compound  symmetry  system  functional  work function [eV]
Mn₃FeS₆  R3̄  (0001) facet  r2SCAN  4.78
Y₅Cd₄Al  P4/mmm  (110) facet  r2SCAN  3.66
Fe5Co6Al  I4/mmm  (100) surface  r2SCAN  4.88
Fe₈Co₂Ga  C2/m  (100) facet  r2SCAN  4.40
Ru₃Si₇  Im3̄m  (110) facet  r2SCAN  4.63
AgAs₃  R3̄m  (112̄6) facet  r2SCAN+rVV10  4.41
LaAu₃Si₂  C2/m  (201̄) facet  r2SCAN  4.12
Zr₂NiAl₃  R3̄m  (112̄0) facet  r2SCAN  4.17
ThAl₄Si₂  Cmmm  (021) facet  r2SCAN  4.39
ScHf₄C₅  R3̄m  (101̄7) facet  r2SCAN  3.87
Pr₂Rh₂Cu  C2/c  (101) facet  r2SCAN  3.22
PuRuB4  Cmmm  (221) surface  r2SCAN  3.93
Nb₃Ga₂  P4/mbm  (221) facet  r2SCAN  4.36
MnBe₂  P6₃/mmc  (112̄2) facet  r2SCAN  4.49
Sc3CO2  Immm  (105) surface  r2SCAN  2.01
Ti₃GeC  Cmcm  (011) facet  r2SCAN  3.80
Co₄Be₃B  P4/mmm  (102) facet  PBEsol  4.63
Sr₂CaGe₂N₂  P2₁/m  (101) facet  r2SCAN  2.63
Fe₃Ni  Cmmm  (100) facet  r2SCAN  4.13
HfCrB₄  P6/mmm  (112̄4) facet  r2SCAN  4.36
Cu3GaTe4  Pmn21  (010) surface  r2SCAN+rVV10  5.48
MgZr₅Ru₆  P3̄m1  (101̄2) facet  r2SCAN  3.83
ordered Ag₂Te₀.₅S₂.₅  I4/m  (001) facet  r2SCAN  4.87
Sc₃Te₂Se₂  C2/m  (101) facet  r2SCAN+rVV10  3.90
Ca₂AgGa₇  P4̄m2  (112) facet  r2SCAN  4.00
Ra2Ge  Fm-3m  (111) surface  r2SCAN  1.85
LaRhGe₂  Cmcm  (001) facet  r2SCAN  3.86
LuPtSi  Pnma  (201) facet  r2SCAN  3.76
Hf3C2N  P-3m1  (10-13) surface  r2SCAN  3.41
YPo  Fm3̄m  (100) facet  r2SCAN  3.27
Hf₂VIr₃  R3̄m  (022̄1) facet  r2SCAN  4.37
Pt4Au5  I4/mmm  (411) surface  r2SCAN  5.48